DFT results

compound  space group  system  functional  lowest optical phonon at the zone centre (negative if imaginary) [cm⁻¹]
Hg4ZnSe2Te3  Imm2  +1.5% shear strain between [001] and [010]  Stillinger-Weber (force field)  32.79
Sc2RhNi  P4/mmm  on the lattice of Sc2RhPd  DFT-HSE06  114.7